orthorhombic Cr₃O₁₂W in #25, at the lattice parameters of WRe₃O₁₂
functional: DFT (r2SCAN)
average DOS within approximately ±0.4 eV of the Fermi level: 0.217 states/eV per atom
largest local spin magnetic moment μ_spin: 0.570 μB

CuIn2Al3O8 in Cm
functional: DFT (PBE)
remark: doubtful
average DOS within approximately ±0.4 eV of the Fermi level: 0.112 states/eV per atom
spin polarization near the Fermi level: -22.43 %

Bi in C2/m
functional: DFT (PBE)
average DOS within approximately ±0.4 eV of the Fermi level: 0.564 states/eV per atom

orthorhombic Si₈Ti₃Zr in #21, +1.5% (001) biaxial strain
functional: DFT (LDA)
average DOS within approximately ±0.4 eV of the Fermi level: 0.379 states/eV per atom
strain energy per atom: 7.375 meV/atom
avg. in-plane stress (+ = tension): 5.334 GPa